Simulation summary

| Formula | Space group | Method | Remark | Result |
|---|---|---|---|---|
| Ti₃Cu₄Sn₄ | Immm, no. 71 | r²SCAN | - | Drude plasma energy ħΩ_p 2.30 eV; square root of the mean-square Fermi velocity 3.17 ×10⁵ m/s; ρλ 34.1 ×10⁻¹⁶ Ω m²; min. plasma freq. 1.96 eV; largest principal value of ω_p 2.70 eV; ρλ product along the best axis 26.2 ×10⁻¹⁶ Ω m² |
| Rb₄MnS₄ | P4₂/nmc, no. 137 | r2SCAN+rVV10 | - | net spin moment 0.3 μ_B/atom |
| SrAg4In6 | P-6m2 | r²SCAN | - | average Sr Bader charge 1.43 e; average Ag Bader charge -0.54 e; average In Bader charge 0.12 e |
| BiRh₃Te₅ | P2/m, no. 10 | r²SCAN | - | Bi 6s PDOS per atom integrated over occupied states 1.8; barycentre of the filled part of the Bi 6s band referenced to the Fermi energy -11.41 eV; Bi 6p PDOS per atom integrated over occupied states 3.0; barycentre of the filled part of the Bi 6p band referenced to the Fermi energy -3.46 eV; Rh 4d PDOS per atom integrated over occupied states 8.3; barycentre of the filled part of the Rh 4d band referenced to the Fermi energy -3.10 eV |
| Sr₂Pt₄GaAl₃ | P4̄m2, no. 115 | r²SCAN | - | Pt 5d PDOS per atom integrated over occupied states 9.2; barycentre of the filled part of the Pt 5d band referenced to the Fermi energy -3.71 eV; Ga 4s PDOS per atom integrated over occupied states 1.3; barycentre of the filled part of the Ga 4s band referenced to the Fermi energy -6.61 eV; Ga 4p PDOS per atom integrated over occupied states 2.3; barycentre of the filled part of the Ga 4p band referenced to the Fermi energy -3.40 eV |
| RbBi3O4I2 | Amm2 | r²SCAN | - | r2SCAN-calculated gap in the absence of spin-orbit effects 2.15 eV |
| Sc₆Mn₂Ag | Immm, no. 71 | r²SCAN | - | volume per atom 21 Å3/atom |
| C₁₂H₁₈N₄O₆ | P2₁/c, no. 14 | HSE | - | calculated smallest direct band-gap energy E_g,dir 3.38 eV; calculated band gap with SOC 3.38 eV |
| Ca₂LaNi | Amm2, no. 38 | r²SCAN | - | orbital-resolved DOS at E_F for Ca 3d (eV⁻¹ per Ca atom) 0.58; orbital-resolved DOS at E_F for La 5d (eV⁻¹ per La atom) 0.83; orbital-resolved DOS at E_F for La 4f (eV⁻¹ per La atom) 0.093; orbital-resolved DOS at E_F for Ni 3d (eV⁻¹ per Ni atom) 0.22 |
| Na2LiUS4 | P2/m | r²SCAN | - | ΔH_f -1.6 eV atom⁻¹ |
| CaLa2PdPt2Sn3 | Amm2 | r²SCAN | - | electric field gradient (EFG) V_zz at calcium nuclei 0.76 ×10²¹ V/m²; η_Q(Ca) 0.35; Ca quadrupolar coupling constant C_Q (absolute value) 0.753 MHz; maximum calcium nuclear quadrupole resonance (NQR) frequency 0.159 MHz; electric field gradient (EFG) V_zz at lanthanum nuclei -7.79 ×10²¹ V/m²; η_Q(La) 0.36 |
| La₂Al₃Si₄ | Cmce, no. 64 | r²SCAN | metallic, and in good metals electrons carry most of the heat | bulk/shear modulus ratio 1.55; P-wave velocity V_P 5.79 km/s; sound velocity v_T (shear mode) 3.41 km/s; average sound velocity 3.78 km/s; Debye temperature θ_D 416 K; glass limit of κ_lat 0.96 W/m·K |
| ZrMn₃Pt₁₂ | P4/mmm, no. 123 | r²SCAN | - | ΔH_f -0.7 eV atom⁻¹ |
| SrTiV2O8 | C2/m | r2SCAN shifted to the HSE06 gap | - | refractive index at 589 nm in a direction 9° from the a axis 2.12; n_b(589 nm) 2.13; refractive index (589 nm, nearly ⊥ ab plane) 2.15 |
| Tl₂RuBr₆ | P4/mnc, no. 128 | r2SCAN+rVV10 | - | ΔH_f -0.7 eV atom⁻¹ |
| Mg₁₆CoAl₁₂ | Cm, no. 8 | r²SCAN | - | net spin moment 0.0 μ_B/atom |